Computed values

According to HSE06@PBE, gamma-trisilicon tetranitride ((001) plane strained biaxially by +0.75%) has a calculated lowest direct band-gap energy E_dir of 4.620 eV. In experiments on unstrained Si3N4 (c (cubic), Fd-3m), the band gap is 4.8 eV.

At the PET-OMAD-S (machine-learned potential) level, Al6SiGe (P-6m2) (+3% uniaxial strain along [1-100]) shows an average volume per atom of 16.2 Å³ per atom.

According to PBE, GaAlIn2Y2N6 (No. 6) has a ⟨d_NN⟩ (Y site, 6-fold coordination) of 2.369 angstrom.

At the PBE level, PdNi (P-3m1) shows a net spin moment of 0.49 Bohr magnetons per atom.

At the PBEsol level, wurtzite lithium fluoride ((11-20)-plane biaxial strain: +2%, cell clamped out of plane) shows a lowest zone-center optical phonon frequency (negative if imaginary) of 140.4 cm⁻¹ and an average high-frequency dielectric constant of 1.890. In experiments on unstrained LiF (Fm-3m), the electronic permittivity is 1.9 (from n squared).

At the r²SCAN+rVV10 level, ScTaO4 (Pnc2) shows a bulk modulus of 189 GPa.

At the revPBE level, BaSrMg4Sb4 (P-3m1) shows an electron effective mass of 0.36 m_0.

At the PBE level, SrCaO2 (P-6m2) (+2% uniaxial strain along [1-100], other dimensions held) shows a hole conductivity effective mass (directional harmonic mean) of 0.816 m_0.